Calculated properties

## orthorhombic SnCoO4 [Cmcm]
r2SCAN+U+rVV10 results
maximum atomic magnetic moment μ_max: 2.92 μ_B
saturation magnetisation μ_0M_s: 0.00 T
energetic preference for ferromagnetism over the lowest-lying alternative ordering: -20 meV per magnetic atom

## Co3Ni [I4/mmm]
r²SCAN results
maximum atomic magnetic moment μ_max: 2.01 μ_B
saturation magnetisation μ_0M_s: 1.70 T
absolute DOS spin polarization at E_F: 61 %
energetic preference for ferromagnetism over the lowest-lying alternative ordering: 168 meV per magnetic atom

## orthorhombic Mn2LaB6 [Immm]
r²SCAN results
maximum atomic magnetic moment μ_max: 2.24 μ_B
saturation magnetisation μ_0M_s: 0.00 T
absolute DOS spin polarization at E_F: 0.00 %
energetic preference for ferromagnetism over the lowest-lying alternative ordering: -129 meV per magnetic atom

## orthorhombic ScNiSe [Pnma]
r2SCAN+rVV10 results
remark: the magnetic order is undecided
maximum atomic magnetic moment μ_max: 0.09 μ_B
saturation magnetisation μ_0M_s: 0.05 T
absolute DOS spin polarization at E_F: 1 %
energetic preference for ferromagnetism over the lowest-lying alternative ordering: 0.0 meV per magnetic atom

## rhombohedral MnMgF6 [R-3]
r²SCAN results
remark: the magnetic order is undecided
maximum atomic magnetic moment μ_max: 2.42 μ_B
saturation magnetisation μ_0M_s: 0.37 T
energetic preference for ferromagnetism over the lowest-lying alternative ordering: 0.0 meV per magnetic atom

## 4H-strontium manganese trioxide [P6_3/mmc]
r2SCANh results
maximum atomic magnetic moment μ_max: 2.47 μ_B
saturation magnetisation μ_0M_s: 0.00 T
energetic preference for ferromagnetism over the lowest-lying alternative ordering: -83 meV per magnetic atom
experiment: SrMnO3 (cubic perovskite, Pm-3m): ordered moment 2.6 μB (for Mn)

## monoclinic Co3Pr4O10 [P2_1/c]
r2SCAN+U results
remark: 4f moments left out; the magnetic order is undecided
maximum atomic magnetic moment μ_max: 2.26 μ_B
saturation magnetisation μ_0M_s: 0.39 T
absolute DOS spin polarization at E_F: 100 %
energetic preference for ferromagnetism over the lowest-lying alternative ordering: 0.0 meV per magnetic atom

## rhombohedral Fe3VTaY [R3m]
GGA-PBEsol results
maximum atomic magnetic moment μ_max: 1.16 μ_B
saturation magnetisation μ_0M_s: 0.00 T
absolute DOS spin polarization at E_F: 0.00 %
energetic preference for ferromagnetism over the lowest-lying alternative ordering: -13 meV per magnetic atom

## rhombohedral RhCaF6 [R-3]
HSE results
remark: the magnetic order is undecided
maximum atomic magnetic moment μ_max: 0.62 μ_B
saturation magnetisation μ_0M_s: 0.09 T

## orthorhombic TiBaO [Cmcm]
r²SCAN results
maximum atomic magnetic moment μ_max: 0.47 μ_B
saturation magnetisation μ_0M_s: 0.01 T
absolute DOS spin polarization at E_F: 5 %
energetic preference for ferromagnetism over the lowest-lying alternative ordering: -6 meV per magnetic atom

## NiMnS2 [P3m1]
r2SCAN+rVV10 results
maximum atomic magnetic moment μ_max: 3.96 μ_B
saturation magnetisation μ_0M_s: 0.00 T

## Sr3Co2O5Br2 [C2]
r2SCAN+U+rVV10 results
maximum atomic magnetic moment μ_max: 2.73 μ_B
saturation magnetisation μ_0M_s: 0.00 T
energetic preference for ferromagnetism over the lowest-lying alternative ordering: -165 meV per magnetic atom

## Cr5B2 [Cmmm]
r²SCAN results
maximum atomic magnetic moment μ_max: 2.41 μ_B
saturation magnetisation μ_0M_s: 0.03 T
absolute DOS spin polarization at E_F: 1 %

## MoMnC [P2/m]
r²SCAN results
maximum atomic magnetic moment μ_max: 2.84 μ_B
saturation magnetisation μ_0M_s: 0.00 T
absolute DOS spin polarization at E_F: 0.00 %
energetic preference for ferromagnetism over the lowest-lying alternative ordering: -87 meV per magnetic atom

## cubic SnFeV6 [Pm-3]
r²SCAN results
maximum atomic magnetic moment μ_max: 2.28 μ_B
saturation magnetisation μ_0M_s: 0.00 T
absolute DOS spin polarization at E_F: 0.00 %
energetic preference for ferromagnetism over the lowest-lying alternative ordering: -6 meV per magnetic atom

## tetragonal Pd2NpSb [P4/mmm]
r2SCAN+rVV10 results
maximum atomic magnetic moment μ_max: 3.68 μ_B
saturation magnetisation μ_0M_s: 0.59 T
absolute DOS spin polarization at E_F: 10 %
energetic preference for ferromagnetism over the lowest-lying alternative ordering: 11 meV per magnetic atom